Computed values

- SnGe8C [#8]: optPBE-vdW electronic DOS in a window of about ±0.4 eV centered on the Fermi energy 0.124 states/eV per atom
- AlAuSc [#190]: HISS electronic DOS in a window of about ±0.4 eV centered on the Fermi energy 0.321 states/eV per atom